## NaAg(NO2)2 in Cm, gap: HSE06, wavelength: 589, thickness: 500
r2SCAN with independent particles and HSE06's gap, where absorption reaches 1 per μm results
remark: by direct transitions alone, 0.03 eV above the indirect gap
photon energy at which absorption reaches 1 per μm: 3.48 eV

## NaSbS2 in Pc, gap: HSE06, wavelength: 589, thickness: 500
r2SCAN with independent particles and HSE06's gap, where absorption reaches 1 per μm results
photon energy at which absorption reaches 1 per μm: 1.42 eV

## KCoO2 in I-42d, gap: HSE06, wavelength: 589, thickness: 500
r2SCAN+U with independent particles and HSE06's gap, where absorption reaches 1 per μm results
photon energy at which absorption reaches 1 per μm: 2.79 eV

## CsAuTe in Pmma, gap: HSE06, wavelength: 589, thickness: 500
r2SCAN+rVV10 with independent particles and HSE06's gap, where absorption reaches 1 per μm results
photon energy at which absorption reaches 1 per μm: 2.29 eV

## Na2MgIn2S5 in R3m, gap: HSE06, wavelength: 589, thickness: 500
r2SCAN+rVV10 with independent particles and HSE06's gap, where absorption reaches 1 per μm results
remark: by direct transitions alone, 1.53 eV above the indirect gap
photon energy at which absorption reaches 1 per μm: 2.70 eV

## NaTbS2 in R-3m, gap: HSE06, wavelength: 589, thickness: 500
PBE with independent particles and HSE06's gap, where absorption reaches 1 per μm results
remark: by direct transitions alone, 0.87 eV above the indirect gap
photon energy at which absorption reaches 1 per μm: 3.92 eV

## triclinic CaGe2O5, gap: G0W0, wavelength: 589, thickness: 500
r2SCAN with independent particles and G0W0's gap, where absorption reaches 1 per μm results
remark: 0.44 eV above the gap
photon energy at which absorption reaches 1 per μm: 5.91 eV

## Hg2BrCl in I4mm, gap: HSE06, wavelength: 589, thickness: 500
r2SCAN+rVV10 with independent particles and HSE06's gap, where absorption reaches 1 per μm results
remark: by direct transitions alone, 0.75 eV above the indirect gap
photon energy at which absorption reaches 1 per μm: 3.74 eV

## CaH2 in Fm-3m, gap: HSE06, wavelength: 589, thickness: 500
r2SCAN+rVV10 with independent particles and HSE06's gap, where absorption reaches 1 per μm results
remark: by direct transitions alone, 3.11 eV above the indirect gap
photon energy at which absorption reaches 1 per μm: 4.17 eV

## TaI2Cl2 in Immm, gap: G0W0, wavelength: 450, thickness: 500
r2SCAN+rVV10 with independent particles and G0W0's gap, where absorption reaches 1 per μm results
remark: 0.59 eV above the gap
photon energy at which absorption reaches 1 per μm: 2.90 eV

## cubic CsFeO2, gap: HSE06, wavelength: 589, thickness: 500
r2SCAN+U with independent particles and HSE06's gap, where absorption reaches 1 per μm results
remark: by direct transitions alone, 0.09 eV above the indirect gap
photon energy at which absorption reaches 1 per μm: 5.07 eV

## LuWN3 in R3c, gap: HSE06, wavelength: 589, thickness: 500
r2SCAN+rVV10 with independent particles and HSE06's gap, where absorption reaches 1 per μm results
remark: by direct transitions alone, 0.11 eV above the indirect gap
photon energy at which absorption reaches 1 per μm: 2.62 eV

## Lu2ZrO3F4 in C2, gap: HSE06, wavelength: 589, thickness: 500
r2SCAN with independent particles and HSE06's gap, where absorption reaches 1 per μm results
remark: by direct transitions alone, 0.14 eV above the indirect gap
photon energy at which absorption reaches 1 per μm: 6.85 eV

## PtSnI6 in R3, gap: HSE06, wavelength: 589, thickness: 500
r2SCAN+rVV10 with independent particles and HSE06's gap, where absorption reaches 1 per μm results
remark: by direct transitions alone, 0.27 eV above the indirect gap
photon energy at which absorption reaches 1 per μm: 1.30 eV

## Lu2SbSe3I3 in Cm, gap: HSE06, wavelength: 589, thickness: 500
r2SCAN with independent particles and HSE06's gap, where absorption reaches 1 per μm results
remark: by direct transitions alone, 0.20 eV above the indirect gap
photon energy at which absorption reaches 1 per μm: 2.78 eV

## B2O3 in Fdd2, gap: HSE06, wavelength: 589, thickness: 500
r2SCAN with independent particles and HSE06's gap, where absorption reaches 1 per μm results
remark: by direct transitions alone, 0.39 eV above the indirect gap
photon energy at which absorption reaches 1 per μm: 7.91 eV

## pyrargyrite Ag3SbS3 in R3c, gap: HSE06, wavelength: 589, thickness: 500
r2SCAN+rVV10 with independent particles and HSE06's gap, where absorption reaches 1 per μm results
remark: by direct transitions alone, 0.94 eV above the indirect gap
photon energy at which absorption reaches 1 per μm: 2.40 eV